First-principles data

the gas-phase protolysis TaCl5 + CH3CH2OH → Ta(CH3CH2O)Cl4 + HCl | transition-state theory with Eckart tunneling on PBE0-D3(BJ)//ωB97X-D3(BJ) (remark: the same calculation in ωB97M-V missed its lab check on rates; overstated, as the saddle lies below the reactants) | log10 of the rate constant in cm³ molecule⁻¹ s⁻¹ (100 °C, high-pressure limit) -13.0 | log10 of the rate constant in cm³ molecule⁻¹ s⁻¹ (200 °C, high-pressure limit) -13.3 | log10 of the rate constant in cm³ molecule⁻¹ s⁻¹ (300 °C, high-pressure limit) -13.5 | log10 of the rate constant in cm³ molecule⁻¹ s⁻¹ (400 °C, high-pressure limit) -13.6
gas-phase protolysis Ir(MeCp)(cod) + N2H4 → Ir(NH2NH)(cod) + MeCpH, MeCpH: 1-methylcyclopentadiene, cod: 1,5-cyclooctadiene | transition-state theory with Eckart tunneling on PBE0-D3(BJ)//ωB97X-D3(BJ) (remark: the same calculation in ωB97M-V missed its lab check on rates) | log10 of the rate constant in cm³ molecule⁻¹ s⁻¹ (100 °C, high-pressure limit) -31.5 | log10 of the rate constant in cm³ molecule⁻¹ s⁻¹ (200 °C, high-pressure limit) -27.9 | log10 of the rate constant in cm³ molecule⁻¹ s⁻¹ (300 °C, high-pressure limit) -25.6 | log10 of the rate constant in cm³ molecule⁻¹ s⁻¹ (400 °C, high-pressure limit) -24.0
the gas-phase addition Mo((CH3)3CN)2(N(CH3)2)2 + SiH4 → Mo((CH3)3CNH)((CH3)3CN)(N(CH3)2)2(SiH3) | transition-state theory with Eckart tunneling on PW6B95-D3(BJ)//ωB97X-D3(BJ) (remark: not checked against measurements; may be far slower at low pressure) | log10 of the rate constant in cm³ molecule⁻¹ s⁻¹ (100 °C, high-pressure limit) -37.2 | log10 of the rate constant in cm³ molecule⁻¹ s⁻¹ (200 °C, high-pressure limit) -32.2 | log10 of the rate constant in cm³ molecule⁻¹ s⁻¹ (300 °C, high-pressure limit) -28.9 | log10 of the rate constant in cm³ molecule⁻¹ s⁻¹ (400 °C, high-pressure limit) -26.6
homogeneous gas reaction in which YCl3 and SiH2Cl2 swap ligands to yield YHCl2 and SiHCl3 | transition-state theory with Eckart tunneling on PW6B95-D3(BJ)//ωB97X-D3(BJ) (remark: not checked against measurements; in ωB97M-V at 300 °C it's limited by the products' separation, so only an upper bound) | log10 of the rate constant in cm³ molecule⁻¹ s⁻¹ (100 °C, high-pressure limit) -28.7 | log10 of the rate constant in cm³ molecule⁻¹ s⁻¹ (200 °C, high-pressure limit) -24.4 | log10 of the rate constant in cm³ molecule⁻¹ s⁻¹ (300 °C, high-pressure limit) -21.6 | log10 of the rate constant in cm³ molecule⁻¹ s⁻¹ (400 °C, high-pressure limit) -19.6
gas-phase ligand-exchange reaction RhF6 + SiH3N(CH3)2 → Rh(N(CH3)2)F5 + SiH3F | transition-state theory with Eckart tunneling on PBE0-D3(BJ)//ωB97X-D3(BJ) (remark: not checked against measurements; in ωB97M-V at 300 °C it's limited by collisions, so only an upper bound; needs a change of spin, so may be far slower; overstated, as the saddle lies below the reactants; a path in another spin may be far faster) | log10 of the rate constant in cm³ molecule⁻¹ s⁻¹ (100 °C, quartet path, high-pressure limit) -9.5 | log10 of the rate constant in cm³ molecule⁻¹ s⁻¹ (200 °C, quartet path, high-pressure limit) -9.5 | log10 of the rate constant in cm³ molecule⁻¹ s⁻¹ (300 °C, quartet path, high-pressure limit) -9.4 | log10 of the rate constant in cm³ molecule⁻¹ s⁻¹ (400 °C, quartet path, high-pressure limit) -9.4
homogeneous gas reaction in which BBr3 and SiH(CH3)3 swap ligands to yield BHBr2 and SiBr(CH3)3 | transition-state theory with Eckart tunneling on r2SCAN-D4//ωB97X-D3(BJ) (remark: not checked against measurements) | log10 of the rate constant in cm³ molecule⁻¹ s⁻¹ (100 °C, high-pressure limit) -20.7 | log10 of the rate constant in cm³ molecule⁻¹ s⁻¹ (200 °C, high-pressure limit) -19.4 | log10 of the rate constant in cm³ molecule⁻¹ s⁻¹ (300 °C, high-pressure limit) -18.6 | log10 of the rate constant in cm³ molecule⁻¹ s⁻¹ (400 °C, high-pressure limit) -18.0
the gas-phase ligand exchange Sn(CH3)Cl3 + Al(CH3)3 → Sn(CH3)2Cl2 + Al(CH3)2Cl | transition-state theory with Eckart tunneling on r2SCAN-D4//ωB97X-D3(BJ) (remark: not checked against measurements; overstated, as the saddle lies below the reactants) | log10 of the rate constant in cm³ molecule⁻¹ s⁻¹ (100 °C, high-pressure limit) -15.4 | log10 of the rate constant in cm³ molecule⁻¹ s⁻¹ (200 °C, high-pressure limit) -15.4 | log10 of the rate constant in cm³ molecule⁻¹ s⁻¹ (300 °C, high-pressure limit) -15.4 | log10 of the rate constant in cm³ molecule⁻¹ s⁻¹ (400 °C, high-pressure limit) -15.3
gas-phase ligand-exchange reaction Si(OCH3)4 + SiH3N(CH3)2 → Si(N(CH3)2)(OCH3)3 + SiH3OCH3 | transition-state theory with Eckart tunneling on PW6B95-D3(BJ)//ωB97X-D3(BJ) (remark: not checked against measurements) | log10 of the rate constant in cm³ molecule⁻¹ s⁻¹ (100 °C, high-pressure limit) -23.4 | log10 of the rate constant in cm³ molecule⁻¹ s⁻¹ (200 °C, high-pressure limit) -22.1 | log10 of the rate constant in cm³ molecule⁻¹ s⁻¹ (300 °C, high-pressure limit) -21.2 | log10 of the rate constant in cm³ molecule⁻¹ s⁻¹ (400 °C, high-pressure limit) -20.5
gas-phase protolysis Ir(CH2CHCHCH2)Cp + HCOOH → Ir(CH2CHCHCH2)(HCOO) + CpH | transition-state theory with Eckart tunneling on PBE0-D3(BJ)//ωB97X-D3(BJ) (remark: the same calculation in ωB97M-V missed its lab check on rates) | log10 of the rate constant in cm³ molecule⁻¹ s⁻¹ (100 °C, high-pressure limit) -32.9 | log10 of the rate constant in cm³ molecule⁻¹ s⁻¹ (200 °C, high-pressure limit) -29.0 | log10 of the rate constant in cm³ molecule⁻¹ s⁻¹ (300 °C, high-pressure limit) -26.4 | log10 of the rate constant in cm³ molecule⁻¹ s⁻¹ (400 °C, high-pressure limit) -24.6
the gas-phase oxidative addition CuI + CH3OH → CuH(CH3O)I | transition-state theory with Eckart tunneling on r2SCAN-D4//ωB97X-D3(BJ) (remark: the same calculation in ωB97M-V missed its lab check on rates; needs a change of spin, so may be far slower; may be far slower at low pressure; a path in another spin may be far faster) | log10 of the rate constant in cm³ molecule⁻¹ s⁻¹ (100 °C, triplet path, high-pressure limit) -39.4 | log10 of the rate constant in cm³ molecule⁻¹ s⁻¹ (200 °C, triplet path, high-pressure limit) -33.8 | log10 of the rate constant in cm³ molecule⁻¹ s⁻¹ (300 °C, triplet path, high-pressure limit) -30.0 | log10 of the rate constant in cm³ molecule⁻¹ s⁻¹ (400 °C, triplet path, high-pressure limit) -27.3
gas-phase proton-transfer reaction WO2Cl2 + H2O2 → WO2(OOH)Cl + HCl | transition-state theory with Eckart tunneling on PW6B95-D3(BJ)//ωB97X-D3(BJ) (remark: the same calculation in ωB97M-V missed its lab check on rates) | log10 of the rate constant in cm³ molecule⁻¹ s⁻¹ (100 °C, high-pressure limit) -20.9 | log10 of the rate constant in cm³ molecule⁻¹ s⁻¹ (200 °C, high-pressure limit) -19.6 | log10 of the rate constant in cm³ molecule⁻¹ s⁻¹ (300 °C, high-pressure limit) -18.7 | log10 of the rate constant in cm³ molecule⁻¹ s⁻¹ (400 °C, high-pressure limit) -18.0
the gas-phase ligand exchange Pt(CH2CHCH2)2 + Si2H6 → PtH(CH2CHCH2) + CH2CHCH2SiH2SiH3 | transition-state theory with Eckart tunneling on PBE0-D3(BJ)//ωB97X-D3(BJ) (remark: not checked against measurements; a lower saddle may exist) | log10 of the rate constant in cm³ molecule⁻¹ s⁻¹ (100 °C, high-pressure limit) -22.1 | log10 of the rate constant in cm³ molecule⁻¹ s⁻¹ (200 °C, high-pressure limit) -19.8 | log10 of the rate constant in cm³ molecule⁻¹ s⁻¹ (300 °C, high-pressure limit) -18.7 | log10 of the rate constant in cm³ molecule⁻¹ s⁻¹ (400 °C, high-pressure limit) -18.0
gas-phase ligand exchange MoO2(acac)2 + Al(CH3)2Cl → MoO2(acac)Cl + Al(acac)(CH3)2, acac: acetylacetonate | transition-state theory with Eckart tunneling on r2SCAN-D4//ωB97X-D3(BJ) (remark: not checked against measurements; overstated, as the saddle lies below the reactants) | log10 of the rate constant in cm³ molecule⁻¹ s⁻¹ (100 °C, high-pressure limit) -9.6 | log10 of the rate constant in cm³ molecule⁻¹ s⁻¹ (200 °C, high-pressure limit) -9.7 | log10 of the rate constant in cm³ molecule⁻¹ s⁻¹ (300 °C, high-pressure limit) -10.4 | log10 of the rate constant in cm³ molecule⁻¹ s⁻¹ (400 °C, high-pressure limit) -11.2
gas-phase reaction Pt(acac)2 + CH3 → Pt(CH3C(O)CHC(CH2)O)(acac) + CH4, acac: acetylacetonate | transition-state theory with Eckart tunneling on r2SCAN-D4//ωB97X-D3(BJ) (remark: not checked against measurements) | log10 of the rate constant in cm³ molecule⁻¹ s⁻¹ (100 °C, high-pressure limit) -15.0 | log10 of the rate constant in cm³ molecule⁻¹ s⁻¹ (200 °C, high-pressure limit) -14.6 | log10 of the rate constant in cm³ molecule⁻¹ s⁻¹ (300 °C, high-pressure limit) -14.2 | log10 of the rate constant in cm³ molecule⁻¹ s⁻¹ (400 °C, high-pressure limit) -14.0
gas-phase ligand exchange TaH3Cp2 + AlCl3 → TaH3CpCl + AlCpCl2 | transition-state theory with Eckart tunneling on PBE0-D3(BJ)//ωB97X-D3(BJ) (remark: not checked against measurements; the pair may be trapped as a complex) | log10 of the rate constant in cm³ molecule⁻¹ s⁻¹ (100 °C, high-pressure limit) -25.9 | log10 of the rate constant in cm³ molecule⁻¹ s⁻¹ (200 °C, high-pressure limit) -23.7 | log10 of the rate constant in cm³ molecule⁻¹ s⁻¹ (300 °C, high-pressure limit) -22.2 | log10 of the rate constant in cm³ molecule⁻¹ s⁻¹ (400 °C, high-pressure limit) -21.1
homogeneous gas reaction in which RuCl4 and Al(C2H5)3 swap ligands to yield Ru(C2H5)Cl3 and Al(C2H5)2Cl | transition-state theory with Eckart tunneling on r2SCAN-D4//ωB97X-D3(BJ) (ωB97X-V for some structures) (remark: not checked against measurements; a ground state's spin is unsure; part of the path wasn't followed, so the barrier may be higher; overstated, as the saddle lies below the reactants) | log10 of the rate constant in cm³ molecule⁻¹ s⁻¹ (100 °C, high-pressure limit) -10.6 | log10 of the rate constant in cm³ molecule⁻¹ s⁻¹ (200 °C, high-pressure limit) -11.5 | log10 of the rate constant in cm³ molecule⁻¹ s⁻¹ (300 °C, high-pressure limit) -12.1 | log10 of the rate constant in cm³ molecule⁻¹ s⁻¹ (400 °C, high-pressure limit) -12.5
gas-phase reaction of TaCl5 with CH3C(O)OH to form Ta(CH3C(O)O)Cl4 by proton transfer and HCl elimination | transition-state theory with Eckart tunneling on ωB97M-V//ωB97X-D3(BJ) (remark: this method missed its lab check on rates; part of the path wasn't followed, so the barrier may be higher; overstated, as the saddle lies below the reactants) | log10 of the rate constant in cm³ molecule⁻¹ s⁻¹ (100 °C, high-pressure limit) -12.8 | log10 of the rate constant in cm³ molecule⁻¹ s⁻¹ (200 °C, high-pressure limit) -13.0 | log10 of the rate constant in cm³ molecule⁻¹ s⁻¹ (300 °C, high-pressure limit) -13.1 | log10 of the rate constant in cm³ molecule⁻¹ s⁻¹ (400 °C, high-pressure limit) -13.1
gas-phase proton-transfer reaction GeH2(NH2)2 + NH3 → GeH(NH2)3 + H2 | transition-state theory with Eckart tunneling on r2SCAN-D4//ωB97X-D3(BJ) (remark: the same calculation in ωB97M-V missed its lab check on rates) | log10 of the rate constant in cm³ molecule⁻¹ s⁻¹ (100 °C, high-pressure limit) -34.3 | log10 of the rate constant in cm³ molecule⁻¹ s⁻¹ (200 °C, high-pressure limit) -30.1 | log10 of the rate constant in cm³ molecule⁻¹ s⁻¹ (300 °C, high-pressure limit) -27.3 | log10 of the rate constant in cm³ molecule⁻¹ s⁻¹ (400 °C, high-pressure limit) -25.3
the gas-phase abstraction AlH(CH3)2 + F → AlH(CH2)(CH3) + HF | transition-state theory with Eckart tunneling on ωB97M-V//ωB97X-D3(BJ) (remark: in ωB97M-V at 300 °C it's limited by collisions, so only an upper bound; overstated, as the saddle lies below the reactants; the pair may be trapped as a complex) | log10 of the rate constant in cm³ molecule⁻¹ s⁻¹ (100 °C, high-pressure limit) -9.2 | log10 of the rate constant in cm³ molecule⁻¹ s⁻¹ (200 °C, high-pressure limit) -9.2 | log10 of the rate constant in cm³ molecule⁻¹ s⁻¹ (300 °C, high-pressure limit) -9.1 | log10 of the rate constant in cm³ molecule⁻¹ s⁻¹ (400 °C, high-pressure limit) -9.1
the gas-phase addition MoO2(acac)2 + Si2H6 → MoO(SiH3O)(SiH3)(acac)2, acac: acetylacetonate | transition-state theory with Eckart tunneling on PW6B95-D3(BJ)//ωB97X-D3(BJ) (remark: not checked against measurements; a lower saddle may exist; may be far slower at low pressure) | log10 of the rate constant in cm³ molecule⁻¹ s⁻¹ (100 °C, high-pressure limit) -37.3 | log10 of the rate constant in cm³ molecule⁻¹ s⁻¹ (200 °C, high-pressure limit) -32.8 | log10 of the rate constant in cm³ molecule⁻¹ s⁻¹ (300 °C, high-pressure limit) -29.9 | log10 of the rate constant in cm³ molecule⁻¹ s⁻¹ (400 °C, high-pressure limit) -27.8
gas-phase reaction of ReCl5 with CH3CH(CH3)OH to form Re(CH3CH(CH3)O)Cl4 by proton transfer and HCl elimination | transition-state theory with Eckart tunneling on PBE0-D3(BJ)//ωB97X-D3(BJ) (remark: the same calculation in ωB97M-V missed its lab check on rates; strong spin-orbit coupling is left out) | log10 of the rate constant in cm³ molecule⁻¹ s⁻¹ (100 °C, high-pressure limit) -14.5 | log10 of the rate constant in cm³ molecule⁻¹ s⁻¹ (200 °C, high-pressure limit) -14.6 | log10 of the rate constant in cm³ molecule⁻¹ s⁻¹ (300 °C, high-pressure limit) -14.7 | log10 of the rate constant in cm³ molecule⁻¹ s⁻¹ (400 °C, high-pressure limit) -14.7
gas-phase ligand exchange Cu(P(CH3)3)(acac) + SiH2Cl2 → Cu(P(CH3)3)Cl + SiH2ClOC(CH3)(CHC(CH3)(O)), acac: acetylacetonate | transition-state theory with Eckart tunneling on PW6B95-D3(BJ)//ωB97X-D3(BJ) (remark: not checked against measurements; overstated, as the saddle lies below the reactants) | log10 of the rate constant in cm³ molecule⁻¹ s⁻¹ (100 °C, high-pressure limit) -16.7 | log10 of the rate constant in cm³ molecule⁻¹ s⁻¹ (200 °C, high-pressure limit) -16.7 | log10 of the rate constant in cm³ molecule⁻¹ s⁻¹ (300 °C, high-pressure limit) -16.6 | log10 of the rate constant in cm³ molecule⁻¹ s⁻¹ (400 °C, high-pressure limit) -16.6
abstraction by F in the gas phase, Al(CH3CH(CH3)O)(CH3)2 + F → Al(CH3C(CH3)O)(CH3)2 + HF | transition-state theory with Eckart tunneling on PW6B95-D3(BJ)//ωB97X-D3(BJ) (remark: in ωB97M-V at 300 °C it's limited by collisions, so only an upper bound; overstated, as the saddle lies below the reactants; the pair may be trapped as a complex) | log10 of the rate constant in cm³ molecule⁻¹ s⁻¹ (100 °C, high-pressure limit) -9.3 | log10 of the rate constant in cm³ molecule⁻¹ s⁻¹ (200 °C, high-pressure limit) -9.2 | log10 of the rate constant in cm³ molecule⁻¹ s⁻¹ (300 °C, high-pressure limit) -9.2 | log10 of the rate constant in cm³ molecule⁻¹ s⁻¹ (400 °C, high-pressure limit) -9.1
the gas-phase addition WO2Cl2 + GeH4 → W(GeH3O)(OH)Cl2 | transition-state theory with Eckart tunneling on r2SCAN-D4//ωB97X-D3(BJ) (remark: not checked against measurements; needs a change of spin, so may be far slower; may be far slower at low pressure; a path in another spin may be far faster; strong spin-orbit coupling is left out) | log10 of the rate constant in cm³ molecule⁻¹ s⁻¹ (100 °C, singlet path, high-pressure limit) -41.3 | log10 of the rate constant in cm³ molecule⁻¹ s⁻¹ (200 °C, singlet path, high-pressure limit) -35.4 | log10 of the rate constant in cm³ molecule⁻¹ s⁻¹ (300 °C, singlet path, high-pressure limit) -31.6 | log10 of the rate constant in cm³ molecule⁻¹ s⁻¹ (400 °C, singlet path, high-pressure limit) -28.8